Simulation summary

With rev-vdW-DF2, we obtain for inward H diffusion at Rh(111) (6 H adatoms per cell (10.6 per nm²), the least tightly bound one going from its lowest-energy adsorbed state to its lowest-energy absorbed state up to 2.15 Å deep, the rest staying on the surface) (remark: not checked against measurements) an overall barrier (without zero-point energy) of 0.83 eV, a zero-point correction to the barrier of 0.03 eV and a rate prefactor (300 °C) of 8.6e+12 s⁻¹.
With rev-vdW-DF2, we obtain for the reaction CH3N(CH)CH3* → CH3N(C)CH3* + H* on Ru(0001) (remark: not checked against measurements) a reaction energy (each species adsorbed separately) of -0.66 eV.
With HSE06 on r2SCAN geometries, we obtain for an O atom (bonded to 1 In and 3 Zn; 3.06 Å from the defect) at an O vacancy holding one H (charge +1; as H on metal; the missing O was bonded to 2 In and 2 Zn; nearest metals Zn at 1.8 Å, Zn at 2.3 Å, In at 2.5 Å, In at 2.6 Å and Zn at 2.8 Å) in amorphous InZnO_x (In/Zn = 1/3) (remark: such values missed their lab check; a learned potential made the glass; the sign means little, as η is near 1) a quadrupole coupling C_Q of ¹⁷O of 2.26 MHz.
With rev-vdW-DF2//r2SCAN+rVV10, we obtain for the reaction SiH2(g) + CH3* → CH2(SiH3)* (insertion in a surface bond) at a surface Si atom on otherwise H-covered 4H-SiC(0001) (H* on an Si next to the site, 0.98 nm² cell) (remark: not checked against measurements; a structure isn't fully relaxed) a transition-state energy (relative to the separated reactants) of 0.42 eV.
Calculations on CCCCC* → CCCC* + C* on Si-terminated IrSi(011) (b < a < c setting) with harmonic transition-state theory on RPBE//rev-vdW-DF2 yield a log10 of the forward rate constant in s⁻¹ (200 °C) of 0.0, a log10 of the forward rate constant in s⁻¹ (300 °C) of 2.4, a log10 of the forward rate constant in s⁻¹ (400 °C) of 4.0 and a log10 of the backward rate constant in s⁻¹ (300 °C, per site at unit coverages) of 8.4.
Calculations on the intermediate formed during Si–O scission of Si(OH)3-OSi(OH)F2 (SiO2 model cluster) by HF2⁻ in water (3 further explicit waters, etchant at 1 mol/L, associative path; at this point: adduct) with ωB97M-V/SMD//B3LYP-D4 yield a Si-O Wiberg bond order (bond to the leaving group) of 0.53, an intrinsic atomic orbital charge on the central Si of 1.92 e, an intrinsic atomic orbital charge on the leaving O of -1.04 e and a Si-F Wiberg bond order (new bond) of 0.48.
Calculations on the reaction O-H* + RuO4 → O-RuO3(OH)* on m-ZrO2(-111) hydroxylated with 4.5 bridging OH nm⁻² (1.33 nm² surface unit cell, gas-phase pressure of 10 Pa) with transition-state theory on r2SCAN+rVV10 (remark: this method missed its lab check on sticking probabilities; other bonds change too) yield a log10 of the reverse rate constant in s⁻¹ (250 °C) of 6.0.
Calculations on a surface Al atom (bonded to 6 Ni and 4 Al, and to C of the adsorbate; level with the adsorbate-free surface's top heavy atom) beside reacted CF (split into C (on Al and Ni) and F (on Al)) on bare NiAl(110) (coverage 1.08 per nm²) with r2SCAN on r2SCAN+rVV10 geometries (remark: other products may be lower) yield a Bader charge of Al (ground state) of 1.74 e and a Bader charge of Al (with the core hole, counting its charge) of 0.53 e.
With HSE06 ΔSCF on r2SCAN geometries, we obtain for the nearest metal to an H on metal at an O vacancy holding one H (charge +1) in InGaZnO4 (amorphous, low density, 5.53 g/cm³) (remark: not checked against measurements; a learned potential made the glass; some sites include a lasting rearrangement of the glass) a scatter (1σ) of the core-level Ga 2p binding-energy shift (over 14 sites where that is Ga) of 0.40 eV and a scatter (1σ) of the core-level Zn 2p binding-energy shift (over 4 sites where that is Zn) of 0.20 eV.
Calculations on CaHfO3 in its perovskite form (monodomain P21/m phase under -1% (001) epitaxial strain, pseudocubic axes chosen so that a ≤ b, 0 K, lattice vectors fixed) with r2SCAN+rVV10 with PBEsol's Born charges and ε∞ (remark: not checked against measurements) yield a permittivity between fields of ±1 MV/cm (normal to the film) of 24.8, a polarization induced by 1 MV/cm (normal to the film) of 2.11 μC/cm² and an energy density stored at 1 MV/cm (normal to the film) of 1.05 J/cm³.
Calculations on the reaction H(surface) + HI(g) → I(surface) + H2(g) on Si(100)-(2×1), with one H on each dimer atom, after replacing 6.8 H per nm² by I (1.18 nm² cell) with r2SCAN+rVV10 (remark: this method missed its lab check on metals) yield a mean reaction energy (from zero up to this coverage) of -0.80 eV and a mean reaction energy (from 5.1 per nm² up to this coverage) of -0.52 eV.
With ωB97M(2) with measured sublimation enthalpies and rev-vdW-DF2's formation energy of the solid, we obtain for the reaction 2 [AlCl3]2(g) + 1/2 [ScCl3]2(g) + 6 H2(g) → Al3Sc(s) + AlCl3(g) + 12 HCl(g) (remark: the same calculation in ωB97M-V missed its lab check) a reaction enthalpy at 298 K of 15.26 eV.
Calculations on dissociation of adsorbed Al(CH3)2ClI into Al(CH3)2Cl* and I* on Al-terminated Al3Ti(110) with optB88-vdW//rev-vdW-DF2 (remark: this method puts whole depositions too far uphill; an adsorbate has partly split) yield a reaction energy (each species adsorbed separately) of 0.09 eV.
With RPBE//rev-vdW-DF2, we obtain for the reaction Al(C2H5)(acac)* → Al(C2H5)* + acac* on Al-terminated RuAl(100) (acac: acetylacetonate) (remark: this method puts whole depositions too far uphill) a reaction energy (each species adsorbed separately) of 1.66 eV.
Calculations on gaseous Mo(CO)4(PMe3)⁻ (doublet, anion of: tetracarbonyl(trimethylphosphine)molybdenum) with ωB97X-D3(BJ) yield a highest Hirshfeld spin population on one carbonyl ligand of 0.25 and a Hirshfeld spin population on the trimethylphosphine ligand of 0.08.
Calculations on the aqueous reaction H8N4Si2 (SMILES N[Si]1(N)N[SiH2]N1) + H2O → Si(OH)(NH2)2(NHSiH2NH2) (undissociated solutes at 1 mol L⁻¹ in pure water, no explicit solvent molecules) with ωB97M-V/SMD//B3LYP-D4 (remark: checked against only a few measurements) yield a Gibbs energy of reaction at 25 °C of -87.9 kJ/mol and an electronic energy of reaction of -125.0 kJ/mol.
Calculations on gaseous TaCl3(OMe) (name: trichloro(methoxo)tantalum) with ωB97X-D3(BJ) yield a Ta-Cl distance (center to ligand) of 2.299 Å, a Ta-O distance of 1.847 Å, a smallest Cl-Ta-Cl angle of 100 degrees, a largest Cl-Ta-Cl angle of 126 degrees, a smallest Cl-Ta-O angle of 101 degrees and a largest Cl-Ta-O angle of 131 degrees.
Calculations on an O vacancy with added 2 F near the interface of amorphous SiO2 on amorphous InGaZnO4 (model 2) (1.2 Å into the amorphous InGaZnO4 from interface 1) with r²SCAN (remark: one site in one model; the defect moves or rebonds away from this site; a nearby site is lower; a lower structure may be missing; not checked against measurements) yield a binding energy (positive if bound) relative to 2 free F atoms (Fermi level at the VBM of amorphous InGaZnO4) of 6.73 eV, a binding energy (positive if bound) relative to 2 free F atoms (Fermi level at mid-gap of amorphous InGaZnO4) of 8.24 eV and a binding energy (positive if bound) relative to 2 free F atoms (Fermi level at the CBM of amorphous InGaZnO4) of 9.75 eV.
Calculations on a Zn atom (bonded to 4 O at 1.95 to 2.05 Å) in amorphous In-Ga-Zn oxide (In:Ga:Zn = 1:3:2) (defect-free, quenched sample 1) with r²SCAN (remark: such values missed their lab check; a learned potential made the glass) yield a quadrupole coupling C_Q of ⁶⁷Zn of 20.7 MHz and a field-gradient asymmetry η of 0.54.
Calculations on the point defect N(i) in β-gallium oxide [C2/m, No. 12] (charge +3, atom: N with 3 O at 1.39 to 1.44 Å and 2 Ga at 2.29 to 2.30 Å, part of the defect) with r2SCAN ΔSCF (remark: such values missed their lab check; metastable, as the same atoms form a lower defect) yield a core-level N 1s binding-energy shift (relative to N on O's site at charge -1) of 9.25 eV, an initial-state part of the N 1s shift (relative to N on O's site at charge -1) of 8.46 eV and a final-state (screening) part of the N 1s shift (relative to N on O's site at charge -1) of 0.79 eV.
Calculations on thermal ALD of CoSi2 on Si-terminated CoSi2(111) from Co2(CO)8, then Si2Cl6, then H2 (doses: 10 Pa for 2 s then 100 Pa for 10 s then 100 Pa for 10 s, with 5 s purges) with a mean-field microkinetic model on optB88-vdW//rev-vdW-DF2 (worse than guessing on published processes) (remark: this model missed its lab check; growth from the precursor alone may be false; the model has no sink for the precursor's carbon, so any that stays limits growth; unlimited, CVD-like growth from an endless supply of gas, off the film's composition, with solid C favoured) yield a net Co growth per cycle (400 °C) of 12 atoms/nm² and a net Si growth per cycle (400 °C) of 0.54 atoms/nm².
With HSE, we obtain for the point defect Ga(Hf) in ordered Hf0.5Zr0.5O2 [Pc, No. 7] (polar orthorhombic phase, Hf and Zr in alternate (001) planes, charge +1, spin 1, about C1 symmetry, nucleus: O with 1 Hf at 2.05 Å and 2 Zr at 2.05 to 2.17 Å, 2.77 Å from the atom with the most spin) (remark: a lower, rearranged state exists) a principal ¹⁷O hyperfine value (smallest in size) of -1.18 MHz, a principal ¹⁷O hyperfine value (middle in size) of -1.26 MHz, a principal ¹⁷O hyperfine value (largest in size) of -10.5 MHz and a core-polarization part of the isotropic ¹⁷O hyperfine coupling of 2.44 MHz.
With transition-state theory on r2SCAN+rVV10, we obtain for bis(ethylcyclopentadienyl)ruthenium adsorbed on a full inhibitor layer of pyridine (bound by pyridine → C5H4N* + ½ H2; 4.7 per nm²) on pristine Cu(111) (1.48 nm² surface unit cell, gas-phase pressure of 10 Pa) (remark: not checked against measurements; with estimated vibrations) a log10 of the equilibrium fractional coverage by the intact molecule, ignoring reactions (250 °C) of -9.2.
Calculations on the (111) intrinsic stacking fault in aluminum arsenide [F-43m, No. 216] (at a hole carrier density nh of 10×10^20 cm^-3) with HSE06 on r2SCAN geometries (remark: not checked against measurements; the cell has little or no gap) yield a fault energy of 18.3 mJ/m².